{"formula": "Ti3MoCu2", "sg": "P-3m1", "xc": "MS-PBEl", "remark": "doubtful: it includes the strain energy of another functional's geometry", "ΔH_f [eV atom⁻¹]": -0.11}
{"formula": "R-12", "sg": "Fdd2, #43", "xc": "PBEsol+D3(BJ)", "remark": "doubtful: it includes the strain energy of another functional's geometry", "ΔH_f [eV atom⁻¹]": -1.09}